Computed values

| Compound | Space group | Case | Theory | Effective mass of electrons [m_0] |
|---|---|---|---|---|
| ordered Cd₀.₅Zn₀.₅Te | P3m1, trigonal | +0.75% biaxial strain in the (0001) plane | PBEsol+D3 | 0.09 |
| In₆P₅As | C222, orthorhombic | - | PBEsol | 0.03 |
| ordered Cd₀.₇₅Zn₀.₂₅S₀.₅Se₀.₅ | Cmm2, orthorhombic | - | PBEsol | 0.09 |
| ordered Ga₀.₅Al₀.₅N | Pmn2₁, orthorhombic | -2.4% uniaxial strain along [100] | PBE | 0.25 |